Task: estimate the r²SCAN+rVV10 result for the etch step H(g) → H (on its neighbour O), with none of the surface's bonds parted (the first reaction of H• near the Si-O back bond of (*O)2(*S)SiF; S in place of one of the site's O neighbours) on α-cristobalite SiO2(101) with a single-silanol density of 4.9 × 10^14 cm⁻² (periodic surface cell, 1.63 nm² in area) (remark: not checked against measurements).
Answer: ΔE_ads before reaction (negative if bound) -0.08 eV and ΔE_rxn (separated reactants → product) 0.72 eV

Q: What does r²SCAN+rVV10 give for the etch step (*Si)3SiBr + HF(g) → (*Si)3SiF + HBr(g) (HF replacing Br) on Si(111) with a single bromine atom chemisorbed on each first-layer silicon atom (simulation box with 1.15 nm² in-plane area) (remark: not checked against measurements)?
A: The ΔE_ads prior to reaction (< 0 when bound) is -0.21 eV, the ΔE_rxn with reactants and products at infinite separation is -0.20 eV, the reaction energy from separated reactants to adsorbed products is -0.45 eV and the energy required to desorb the volatile reaction product is 0.25 eV.